1. hydroxyl-terminated monoclinic HfO<sub>2</sub>(-111) with 2.3 terminal and 2.3 bridged OH per nm², band of the C-O stretch of CO bonded to Mo (the higher in wavenumber of 2 such; one mode per cell) at the reacting site after the step Mo(CO)6 → Mo(CO)5* + CO, 1.3 nm² surface cell: r2SCAN+rVV10 (remark: the product may have lower forms) mean bond distance of the stretching bonds 1.145 Å, interatomic force constant along the bond axis, from the Cartesian Hessian 104.3 eV/Å²
2. bare Si(100) p(2×2) surface with tilted dimers, Sn atom (bonded to 4 N) of intact adsorbed Sn(NMe2)4, 0.85 nm⁻² coverage: r2SCAN ΔSCF on r2SCAN+rVV10 geometries (remark: not checked against measurements; at best metastable, as a reacted form is lower; less sure, as electrons probably drifted into a level that the hole pulls down) core-level Sn 3d5/2 binding-energy shift (relative to Sn bonded to 4 N in gaseous Sn(NMe2)4) 0.01 eV, final-state (screening) part of the Sn 3d5/2 shift (relative to Sn bonded to 4 N in gaseous Sn(NMe2)4) -1.90 eV
3. the gas-phase reaction BH2Br → BH + HBr: transition-state theory on r2SCAN-D4//PBE0-D3(BJ) (remark: not checked against measurements; the saddle lies below the separated products; the program warned about an electronic state) log10 of the first-order rate coefficient at the high-pressure limit, in s⁻¹, at 200 °C -33.3, log10 of the first-order rate coefficient at the high-pressure limit, in s⁻¹, at 300 °C -24.7, log10 of the first-order rate coefficient at the high-pressure limit, in s⁻¹, at 400 °C -18.8
4. the gas-phase reaction PdCp2 + H2O → PdCp(OH) + CpH: CCSD(T)//PBE0-D3(BJ) (remark: not checked against measurements; the saddle lies below the separated products; a ground state's spin is unsure; the barrier from the reactants' complex may be much higher) one-step enthalpic barrier at 298 K, measured from the isolated reactants 127.9 kJ/mol
5. ReO<sub>2</sub>F + O⁻ channel of DEA to gaseous ReO<sub>3</sub>F: r2SCAN-D4//ωB97X-D3(BJ) (remark: not checked against measurements) minimum energy thermochemically required for the reaction at 0 K 4.91 eV
6. gas-phase dissociative electron attachment e⁻ + SeMe(NHMe) → Se(NHMe)⁻ + CH3: PBE0-D3(BJ)//ωB97X-D3(BJ) (remark: not checked against measurements) minimum energy thermochemically required for the reaction at 0 K 0.96 eV
7. an isolated pair of neutral Co and Cs atoms, lowest electronic state found, relative to the separate atoms: scalar-relativistic PBE0 (remark: not checked against measurements) interatomic potential at 0.3 Å 9043.7 eV, interatomic potential at 0.35 Å 6080.1 eV, interatomic potential at 0.4 Å 4265.5 eV, interatomic potential at 0.45 Å 3032.8 eV, interatomic potential at 0.5 Å 2161.4 eV, interatomic potential at 0.6 Å 1170.3 eV
8. isolated system of one neutral lithium atom and one neutral tellurium atom, lowest electronic state found, relative to the separated-atom limit: scalar-relativistic CCSD(T) (remark: not checked against measurements) interatomic potential at 0.8 Å 85.11 eV, interatomic potential at 0.9 Å 54.33 eV, interatomic potential at 1 Å 35.80 eV, interatomic potential at 1.1 Å 24.26 eV, interatomic potential at 1.2 Å 16.67 eV, interatomic potential at 1.3 Å 11.37 eV